Computed values

According to r²SCAN, CuPd32Fe31 (I4/mmm, No. 139) has an incompressibility of 177 GPa.

According to r²SCAN, interstitial H in CoHo6Sb2 (P-62m, No. 189) (remark: in a cell of 18 atoms) has a partial atomic volume of a single added H atom of 1.6 Å^3.

According to r2SCAN+U, Ir8Ni7CdLa16O48 (P-1, No. 2) has a shear modulus G of 51 GPa and a modulus of elasticity of 139 GPa.

According to r2SCAN+DMFT at 600 K with a fixed double counting, paramagnetic, ordered Mn3Ge0.5Si0.5 (P4/mmm, No. 123) (double counting: fixed, kelvin: 600) has a band gap of the paramagnetic state from DMFT of 0.0 eV and a largest unscreened (instantaneous) local moment along one axis within DMFT of 2.76 μ_B.

At the r²SCAN level, Sc5Pd2Bi (I4/mcm) shows a formation energy per atom of -0.69 eV atom⁻¹.

At the HSE06, as a correction to r2SCAN+rVV10 level, the (001) surface of Y6CrGe2S14 (P1) shows a HSE06 ionisation potential (IP) of 5.27 eV and an electron affinity χ calculated with HSE06 of 3.57 eV.

At the r²SCAN level, L10 PtNi shows a spin polarization of the current (negative for minority spin) of 13 %, a smallest unscreened plasma frequency for any polarisation direction of 6.72 eV, an intraband plasma frequency maximised over crystal directions of 7.36 eV, a ρλ of 5.8 10⁻¹⁶ Ω m², a ρλ figure of merit along the optimum axis of 5.5 10⁻¹⁶ Ω m² and a ρλ along the worst axis of 6.3 10⁻¹⁶ Ω m².

In the lab, Mg3N2 (Ia-3) shows a density of 2.71 g/cm³ (specific gravity) and a cohesive energy of 439.58 kcal/mol (0 K). At the r2SCAN+rVV10 level, Mg3N2 (Pmma) shows a density of 2.73 g cm⁻³, a signed distance to the hull of all other phases (positive above) of 96 meV atom⁻¹ and a cohesive energy Ec of 3.87 eV atom⁻¹.